r2SCAN ΔSCF on r2SCAN+rVV10 geometries run on a-InGaZnO4 with OH coverage of 6.9 nm⁻², surface Zn atom (bonded to 4 O; 3.5 Å below the adsorbate-free surface's top heavy atom; one of 2 alike) beside reacted AlEt3 (split into C4H10Al (on O) and C2H5 (on Ga)), areal coverage of 0.86 per square nanometer (remark: its lab check passed, but had no case like this; one small patch, and a learned potential made the glass; the surface is metastable, as it has a lower form; other products may be lower) finished: core-level Zn 2p3/2 binding-energy shift (relative to the substrate's own line) = 0.23 eV, initial-state part of the Zn 2p3/2 shift (relative to the substrate's own line) = 0.16 eV, final-state (screening) part of the Zn 2p3/2 shift (relative to the substrate's own line) = 0.07 eV
PBEsol ΔSCF on r2SCAN+rVV10 geometries run on ZnO(0001) (wurtzite, hydroxylated, 5.6 bridging OH/nm²), surface Zn atom (bonded to 3 O, and to O of the adsorbate; 1.3 Å below the adsorbate-free surface's top heavy atom) beside intact adsorbed EtOH, areal coverage of 0.92 per square nanometer (remark: the slab has an unscreened polarization field; the slab's own field lowers the top's lines by roughly 0.2 eV against the substrate's; at best metastable, as a reacted form is lower; a bond of the surface opens) finished: core-level Zn 2p3/2 binding-energy shift (relative to the substrate's own line) = 0.40 eV